Relaxed structures from a DFT study of interstitial H at the P core of the perfect 60° dislocation in InP (F-43m)

They can include metastable forms and reference structures, such as a clean host or a free molecule. Learned potentials proposed many of the starting structures, and made any amorphous part.

The defect in the dipole's cell (HIn288P288, charge +2, net moment 1 μB), relaxed in r2SCAN:
577
Lattice="19.6787 -20.5315 -0.9592 23.5939 20.5315 0.4259 0 0 16.707" pbc="T T T"
P 25.76 -0.473 -0.313
P 16.698 -3.873 0.049
P 23.936 -3.848 -0.035
In 19.052 -2.975 -0.04
In 26.349 -2.99 -0.031
P 21.717 -7.258 0.127
In 24.122 -6.409 0.106
P 31.579 -3.569 0.104
P 21.518 -17.539 0.174
In 16.814 -16.706 0.238
In 23.965 -16.65 0.168
P 24.137 -14.088 0.206
In 19.348 -13.248 0.236
In 26.577 -13.248 0.234
P 19.385 -10.69 0.239
P 26.644 -10.667 0.201
In 21.782 -9.819 0.192
In 29.077 -9.796 0.245
P 29.094 -7.187 0.159
In 16.908 -6.426 0.193
In 31.521 -6.223 0.207
In 12.046 -3.328 0.236
P 16.962 -14.154 0.303
In 14.631 -9.888 0.349
P 14.56 -7.354 0.329
In 34.207 -2.895 0.403
P 12.244 -10.72 0.497
P 42.146 -0.481 0.542
In 9.813 -6.632 0.606
In 37.48 0.428 0.591
P 7.403 -7.341 0.721
P 35.009 -0.42 0.679
P 38.005 2.948 0.744
P 9.749 -4.124 0.76
In 5.357 -2.938 0.89
In 33.451 4.056 0.922
In 35.859 7.291 0.86
In 1.316 0.463 1.042
P 33.442 6.563 0.977
P 6.053 -0.443 1.052
P 31.093 3.173 1.055
In 31.014 10.669 1.075
In 8.562 0.386 1.221
P 9.212 2.898 1.2
In 28.66 7.343 1.16
P 28.617 9.868 1.183
P 11.771 6.276 1.322
P 26.311 6.416 1.298
P 14.208 9.831 1.283
P 21.487 9.808 1.34
In 16.648 10.675 1.337
In 23.885 10.685 1.294
P 23.952 13.242 1.324
P 16.726 13.255 1.329
In 26.344 14.144 1.266
In 11.774 3.653 1.414
In 26.449 3.873 1.36
P 19.116 6.388 1.407
In 14.194 7.224 1.366
In 21.524 7.249 1.379
In 19.173 14.088 1.356
P 19.399 16.649 1.415
P 26.548 16.696 1.355
In 21.855 17.534 1.404
P 16.857 2.961 1.516
P 24.107 2.955 1.486
In 19.275 3.828 1.514
P 29.32 -0.423 1.73
In 17.261 0.417 1.743
In 24.529 0.425 1.74
P 14.86 -0.51 1.781
P 22.161 -0.465 1.769
In 22.668 -2.992 2.028
In 31.427 0.852 2.018
P 20.281 -3.851 2.06
P 27.683 -3.804 2.091
In 15.509 -3.021 2.127
In 30.124 -2.895 2.132
P 25.378 -7.244 2.205
In 20.494 -6.406 2.207
In 27.799 -6.38 2.229
P 17.945 -17.592 2.315
In 20.355 -16.666 2.268
P 20.527 -14.108 2.318
In 22.938 -13.231 2.295
P 22.995 -10.667 2.281
P 30.277 -10.716 2.35
In 18.195 -9.832 2.329
In 25.414 -9.816 2.281
P 18.114 -7.279 2.277
P 32.731 -7.161 2.319
In 15.814 -13.269 2.397
P 15.823 -10.732 2.419
In 13.367 -6.55 2.428
P 13.222 -4.011 2.364
In 35.204 -6.39 2.455
P 35.392 -3.814 2.498
In 37.909 -2.999 2.548
In 11.048 -9.929 2.604
In 41.024 0.414 2.64
P 11.007 -7.414 2.672
P 38.572 -0.495 2.672
In 6.293 -6.44 2.831
In 34.056 0.675 2.807
In 36.952 3.911 2.846
P 6.415 -3.897 2.946
In 8.807 -3.103 2.914
P 37.014 6.439 2.934
P 34.56 3.157 2.989
P 2.432 -0.433 3.13
In 4.877 0.48 3.116
In 32.26 7.36 3.082
P 32.218 9.874 3.146
P 5.472 2.999 3.212
In 29.918 4.038 3.157
P 29.869 6.546 3.233
P 9.694 -0.714 3.292
In 7.975 3.819 3.272
P 8.098 6.394 3.291
In 27.448 10.723 3.285
P 27.49 13.264 3.34
In 10.556 7.205 3.388
In 25.118 7.277 3.391
P 17.861 9.808 3.43
P 25.071 9.827 3.375
In 20.283 10.662 3.429
In 13.005 10.751 3.356
P 20.361 13.225 3.441
In 22.777 14.102 3.419
In 25.413 17.582 3.444
P 13.131 2.828 3.531
P 27.646 3.005 3.453
P 15.45 6.37 3.468
P 22.738 6.394 3.469
In 17.879 7.236 3.486
P 23.001 16.659 3.485
P 20.521 2.966 3.619
In 15.563 3.792 3.579
In 22.904 3.841 3.563
P 18.552 -0.454 3.846
In 20.933 0.428 3.828
In 28.08 0.496 3.78
P 25.761 -0.473 3.861
In 13.694 0.315 3.91
P 23.937 -3.848 4.138
In 19.066 -2.979 4.134
In 26.35 -2.99 4.143
P 16.716 -3.881 4.222
In 23.963 -16.651 4.344
P 21.717 -7.259 4.299
P 29.092 -7.186 4.336
In 24.122 -6.409 4.281
P 31.577 -3.569 4.28
P 21.515 -17.537 4.353
In 16.815 -16.709 4.411
P 24.135 -14.088 4.385
In 19.348 -13.251 4.411
In 26.575 -13.248 4.414
P 19.385 -10.693 4.412
P 26.643 -10.666 4.379
In 21.782 -9.82 4.367
In 29.075 -9.795 4.421
In 16.915 -6.433 4.366
In 31.519 -6.223 4.384
P 16.963 -14.158 4.471
In 14.637 -9.906 4.515
P 14.574 -7.376 4.494
In 12.141 -3.379 4.568
In 34.206 -2.895 4.58
P 12.244 -10.723 4.679
P 11.576 -0.895 4.739
P 42.144 -0.48 4.724
In 9.81 -6.665 4.791
In 37.479 0.427 4.768
P 7.397 -7.357 4.901
P 9.796 -4.172 4.941
P 35.007 -0.421 4.855
P 38.005 2.946 4.92
In 5.335 -2.946 5.029
In 35.858 7.289 5.039
In 33.45 4.055 5.1
P 5.975 -0.439 5.209
In 8.439 0.396 5.215
In 1.314 0.464 5.231
P 31.093 3.173 5.233
P 33.442 6.561 5.155
In 28.659 7.338 5.335
In 31.011 10.657 5.251
P 9.186 2.886 5.364
P 28.613 9.863 5.36
In 26.341 14.143 5.438
In 26.45 3.872 5.536
P 11.767 6.258 5.491
P 26.31 6.415 5.475
In 14.188 7.216 5.538
P 14.207 9.826 5.458
P 21.488 9.812 5.517
In 16.646 10.672 5.513
In 23.886 10.687 5.47
P 23.95 13.243 5.499
P 16.724 13.252 5.505
In 19.171 14.087 5.533
P 26.531 16.695 5.519
In 11.761 3.625 5.558
P 19.121 6.396 5.583
In 21.528 7.253 5.554
P 19.398 16.648 5.592
In 21.853 17.535 5.582
P 16.871 2.962 5.691
P 24.108 2.955 5.663
In 19.282 3.839 5.688
P 22.169 -0.463 5.95
P 29.319 -0.423 5.908
In 17.369 0.431 5.934
In 24.535 0.426 5.918
P 15.03 -0.52 5.985
P 20.293 -3.854 6.236
In 22.677 -2.99 6.204
In 31.426 0.852 6.198
P 27.681 -3.803 6.268
In 15.548 -3.041 6.32
In 30.123 -2.895 6.309
In 20.354 -16.665 6.448
P 25.376 -7.242 6.382
In 20.499 -6.408 6.382
In 27.798 -6.379 6.406
P 17.943 -17.589 6.493
P 20.525 -14.107 6.497
In 22.936 -13.231 6.473
P 22.992 -10.666 6.459
P 30.276 -10.72 6.524
In 18.198 -9.837 6.505
In 25.411 -9.815 6.459
P 18.12 -7.285 6.451
P 32.73 -7.163 6.495
In 15.818 -13.284 6.569
P 15.83 -10.75 6.585
In 13.412 -6.631 6.626
In 35.203 -6.391 6.631
P 13.323 -4.129 6.635
P 35.391 -3.814 6.675
In 37.908 -2.999 6.726
In 11.048 -9.934 6.792
In 41.023 0.416 6.821
P 11.024 -7.421 6.857
P 38.571 -0.495 6.85
In 6.272 -6.47 7.007
In 8.72 -3.203 7.031
In 34.056 0.673 6.985
In 36.952 3.907 7.022
P 6.333 -3.93 7.105
P 11.552 -0.936 7.086
P 37.015 6.434 7.111
P 34.56 3.154 7.165
P 9.392 -0.719 7.317
P 2.441 -0.433 7.316
In 4.89 0.482 7.317
In 29.918 4.038 7.335
In 32.259 7.359 7.261
P 32.218 9.873 7.325
P 5.468 3.001 7.393
In 7.97 3.806 7.439
P 29.868 6.547 7.41
P 8.098 6.385 7.468
In 13.004 10.748 7.53
In 27.442 10.711 7.462
P 27.471 13.25 7.516
P 27.646 3.005 7.63
P 15.455 6.38 7.641
P 22.737 6.394 7.646
In 10.555 7.199 7.555
In 25.117 7.274 7.568
P 17.863 9.812 7.607
P 25.066 9.823 7.552
In 20.285 10.664 7.606
P 20.362 13.228 7.618
In 22.778 14.104 7.595
In 25.416 17.584 7.62
P 13.134 2.885 7.705
In 22.905 3.843 7.74
In 17.883 7.242 7.662
P 23.003 16.661 7.662
P 20.523 2.968 7.795
In 15.582 3.806 7.752
P 18.597 -0.458 8.046
P 25.761 -0.472 8.042
In 13.658 0.375 7.963
In 20.962 0.434 8.022
In 28.08 0.496 7.959
P 23.937 -3.847 8.319
In 19.098 -2.982 8.319
In 26.35 -2.989 8.323
P 16.76 -3.894 8.411
P 21.515 -17.537 8.532
In 23.962 -16.65 8.525
In 21.78 -9.819 8.546
P 21.716 -7.257 8.48
P 29.091 -7.187 8.511
In 16.934 -6.442 8.548
In 24.122 -6.408 8.459
P 31.577 -3.569 8.457
In 16.814 -16.707 8.591
P 24.134 -14.087 8.563
In 26.575 -13.25 8.589
In 19.346 -13.249 8.591
P 19.383 -10.69 8.593
P 26.642 -10.668 8.556
In 29.075 -9.797 8.595
In 31.519 -6.223 8.56
In 12.063 -3.106 8.646
P 16.961 -14.156 8.654
In 14.657 -9.962 8.698
P 14.619 -7.448 8.679
In 34.206 -2.896 8.757
P 12.249 -10.735 8.859
P 42.147 -0.478 8.904
In 37.478 0.426 8.946
In 9.851 -6.584 8.957
P 35.007 -0.421 9.033
P 7.435 -7.319 9.074
P 9.793 -4.07 9.107
P 38.005 2.946 9.098
In 5.333 -2.938 9.21
In 35.857 7.279 9.217
In 33.449 4.05 9.277
P 33.44 6.556 9.332
P 6.051 -0.446 9.379
In 1.318 0.462 9.413
P 31.091 3.17 9.41
In 31.026 10.688 9.427
In 8.548 0.401 9.466
P 9.21 2.902 9.537
In 28.666 7.35 9.513
P 28.628 9.877 9.537
P 14.208 9.829 9.634
In 23.884 10.685 9.647
In 26.337 14.143 9.616
In 11.774 3.655 9.746
In 26.453 3.877 9.713
P 11.77 6.276 9.668
P 26.317 6.422 9.652
In 14.194 7.221 9.713
In 21.524 7.25 9.732
P 21.485 9.809 9.694
In 16.648 10.674 9.69
P 23.947 13.242 9.676
P 16.726 13.255 9.682
In 19.173 14.088 9.71
P 26.529 16.697 9.697
P 24.111 2.958 9.84
P 19.117 6.389 9.759
P 19.4 16.649 9.769
In 21.856 17.536 9.76
P 16.863 2.954 9.865
In 19.276 3.829 9.864
P 14.929 -0.523 10.084
P 22.179 -0.462 10.143
P 29.317 -0.425 10.087
In 17.296 0.41 10.069
In 24.543 0.43 10.104
P 20.3 -3.852 10.432
P 27.681 -3.804 10.446
In 22.683 -2.99 10.391
In 31.424 0.849 10.375
In 15.524 -3.039 10.46
In 30.123 -2.896 10.486
In 20.353 -16.664 10.627
P 22.992 -10.666 10.638
In 25.412 -9.817 10.636
P 18.125 -7.282 10.644
P 25.376 -7.243 10.56
In 20.503 -6.406 10.567
In 27.798 -6.38 10.583
P 13.296 -4.144 10.634
P 17.943 -17.588 10.673
P 20.524 -14.106 10.675
In 22.936 -13.23 10.652
P 30.276 -10.714 10.701
In 18.199 -9.834 10.689
P 32.731 -7.16 10.672
In 15.82 -13.288 10.759
P 15.835 -10.756 10.79
In 13.415 -6.643 10.752
In 35.205 -6.389 10.808
P 35.393 -3.813 10.852
In 37.911 -2.999 10.904
In 11.043 -9.924 10.957
P 11.021 -7.409 11.024
P 38.572 -0.494 11.028
In 41.024 0.416 11
In 6.273 -6.47 11.175
In 8.689 -3.178 11.217
In 34.053 0.672 11.161
In 36.952 3.906 11.201
P 6.317 -3.93 11.288
P 11.612 -1.123 11.254
P 34.559 3.153 11.343
P 37.016 6.432 11.291
In 32.258 7.361 11.435
P 9.486 -0.747 11.532
P 2.467 -0.434 11.488
In 4.927 0.469 11.481
In 29.918 4.039 11.511
P 32.216 9.875 11.499
P 5.478 2.996 11.567
In 7.978 3.809 11.616
P 8.101 6.387 11.644
P 29.868 6.547 11.587
In 27.442 10.711 11.636
In 10.556 7.208 11.733
In 25.115 7.273 11.744
P 25.066 9.821 11.728
In 13.005 10.752 11.706
P 27.472 13.25 11.69
P 27.646 3.006 11.808
P 15.45 6.368 11.817
P 22.735 6.391 11.822
In 17.879 7.235 11.838
P 17.861 9.807 11.783
In 20.283 10.662 11.783
P 20.361 13.226 11.795
In 22.777 14.104 11.772
P 23.006 16.661 11.84
In 25.419 17.585 11.798
P 13.122 2.86 11.879
In 15.568 3.788 11.927
In 22.901 3.838 11.916
P 20.518 2.965 11.971
In 13.557 0.32 12.094
In 28.082 0.497 12.14
P 18.542 -0.455 12.202
P 25.763 -0.472 12.226
In 20.924 0.427 12.191
P 23.941 -3.847 12.503
In 19.063 -2.977 12.493
In 26.353 -2.989 12.503
In 24.124 -6.408 12.639
P 16.712 -3.871 12.584
P 31.577 -3.57 12.634
P 21.52 -17.539 12.706
In 23.968 -16.654 12.699
P 24.137 -14.09 12.738
P 26.644 -10.67 12.732
In 21.782 -9.818 12.726
P 21.719 -7.257 12.663
P 29.092 -7.188 12.689
In 16.917 -6.423 12.724
In 31.52 -6.224 12.737
In 12.079 -3.252 12.668
In 16.814 -16.707 12.772
P 16.962 -14.157 12.841
In 26.578 -13.253 12.767
In 19.347 -13.248 12.77
P 19.385 -10.69 12.775
In 29.075 -9.797 12.775
In 14.644 -9.922 12.88
P 14.589 -7.397 12.858
In 34.205 -2.896 12.933
P 12.244 -10.721 13.029
In 9.83 -6.608 13.13
P 42.156 -0.479 13.077
In 37.475 0.426 13.123
P 7.417 -7.332 13.248
P 35.004 -0.421 13.21
P 9.79 -4.098 13.264
P 38.005 2.945 13.276
In 5.332 -2.937 13.397
In 35.857 7.29 13.391
In 33.45 4.055 13.453
P 33.441 6.562 13.508
P 6.07 -0.446 13.566
In 8.564 0.418 13.614
In 1.332 0.459 13.584
P 31.093 3.173 13.587
In 31.018 10.676 13.603
P 9.215 2.912 13.723
In 28.662 7.345 13.69
P 28.621 9.871 13.713
P 11.772 6.284 13.845
P 26.312 6.417 13.829
P 14.21 9.833 13.81
In 23.884 10.685 13.823
In 26.34 14.143 13.791
In 11.779 3.667 13.912
In 26.449 3.873 13.89
P 19.116 6.389 13.935
In 14.198 7.226 13.886
In 21.524 7.249 13.907
P 21.486 9.808 13.87
In 16.65 10.676 13.866
P 23.949 13.242 13.852
P 16.727 13.256 13.859
In 19.175 14.089 13.887
P 19.405 16.65 13.947
P 26.528 16.698 13.878
In 21.862 17.536 13.939
P 16.858 2.961 14.043
P 24.106 2.955 14.017
In 19.274 3.83 14.04
In 17.272 0.415 14.246
P 14.886 -0.505 14.256
P 22.154 -0.463 14.313
P 29.322 -0.423 14.264
In 24.524 0.425 14.277
P 20.28 -3.849 14.601
P 27.685 -3.804 14.624
In 22.667 -2.99 14.564
H 11.845 -1.293 14.615
In 31.426 0.854 14.556
P 25.379 -7.244 14.737
In 20.494 -6.404 14.743
In 15.498 -3.015 14.653
In 30.126 -2.896 14.664
P 17.945 -17.591 14.849
In 20.355 -16.664 14.8
In 22.938 -13.231 14.826
P 22.995 -10.667 14.814
In 25.414 -9.816 14.812
P 18.112 -7.275 14.815
P 32.731 -7.162 14.849
In 27.8 -6.38 14.76
P 13.23 -4.056 14.816
P 20.527 -14.107 14.85
In 15.815 -13.269 14.936
P 30.277 -10.718 14.879
In 18.194 -9.828 14.864
In 13.384 -6.576 14.933
P 15.824 -10.732 14.967
In 35.204 -6.391 14.985
P 35.392 -3.814 15.028
In 11.044 -9.921 15.133
In 37.909 -2.999 15.078
P 11.011 -7.404 15.201
P 38.571 -0.495 15.202
In 41.023 0.414 15.17
In 34.057 0.675 15.34
In 6.269 -6.472 15.353
In 8.709 -3.22 15.389
In 36.953 3.911 15.376
P 6.323 -3.93 15.47
P 34.561 3.157 15.519
P 37.015 6.439 15.464
In 32.259 7.363 15.612
P 2.47 -0.435 15.665
In 4.934 0.471 15.663
P 5.478 2.998 15.745
In 29.917 4.04 15.688
P 32.216 9.878 15.676
P 9.378 -0.737 15.757
In 7.977 3.802 15.808
P 8.102 6.382 15.823
P 29.868 6.549 15.764
In 27.44 10.71 15.813
In 10.557 7.203 15.917
In 25.113 7.271 15.921
P 25.064 9.82 15.905
In 13.006 10.75 15.885
P 27.468 13.249 15.868
P 11.541 -0.961 15.958
P 27.646 3.005 15.984
P 15.458 6.395 15.997
P 22.733 6.388 15.999
In 17.89 7.246 16.016
P 17.865 9.816 15.961
In 20.288 10.666 15.96
P 20.366 13.229 15.972
In 22.782 14.105 15.95
P 23.012 16.661 16.019
In 25.429 17.585 15.986
P 13.138 2.922 16.064
P 20.512 2.963 16.148
In 15.592 3.828 16.106
In 22.897 3.835 16.094
In 13.73 0.449 16.329
In 28.079 0.496 16.312
P 18.514 -0.453 16.385
In 20.905 0.424 16.367
